Simulation summary

At the r²SCAN+rVV10 level, Im3̄m Nb(110) on R3̄m RbNdS₂(101̄4) shows a shortest film–substrate distance of 2.56 angstrom and an interface dipole of 2.46 eV. At the r²SCAN+rVV10 level, P63/mmc C(0001) on P21/m ZrSe3(001) shows a shortest film–substrate distance of 3.59 angstrom and an interface dipole of -0.56 eV. According to r²SCAN+rVV10, P6₃/m Nb₃Te₄(101̄0) on Fm3̄m CdF₂(110) has a shortest film–substrate distance of 2.11 angstrom and an interface dipole of -0.16 eV. At the r²SCAN+rVV10 level, P42/nmc Nb4O5(100) on Amm2 BaTiO3(010) shows a shortest film–substrate distance of 1.91 angstrom and an interface dipole of -0.01 eV. According to r²SCAN+rVV10, P2₁/m Ir₄Si₅(100) on Cmcm BaPdS₂(110) has a shortest film–substrate distance of 2.16 angstrom and an interface dipole of 1.55 eV. According to r²SCAN+rVV10, P6̄m2 LiPd(101̄1) on P3̄m1 SrMg₂Sb₂(0001) has a shortest film–substrate distance of 2.53 angstrom and an interface dipole of 0.60 eV. According to r²SCAN+rVV10, I4₁/amd YSi₂(001) on F4̄3m CdSe(100) has a shortest film–substrate distance of 2.41 angstrom and an interface dipole of -1.29 eV. At the r²SCAN+rVV10 level, Fm3̄m Rh₂P(100) on F4̄3m InP(100) shows a shortest film–substrate distance of 2.21 angstrom. At the r²SCAN+rVV10 level, P6₃/mmc PtSb(101̄1) on Cmce Ba₂PdF₆(100) shows a shortest film–substrate distance of 2.21 angstrom and an interface dipole of 0.26 eV. According to r²SCAN+rVV10, R3̄m PdCoO₂(0001) on P3̄1m CdAs₂O₆(101̄2) has a shortest film–substrate distance of 1.95 angstrom and an interface dipole of -1.02 eV. According to r²SCAN+rVV10, P-6m2 TaN(10-10) on P-4m2 Si3Ge(210) [diamond structure (310)] has a shortest film–substrate distance of 1.80 angstrom and an interface dipole of 0.74 eV. According to r²SCAN+rVV10, Pnma LaYO₃(001) on Fd3̄m C(110) has a shortest film–substrate distance of 1.42 angstrom.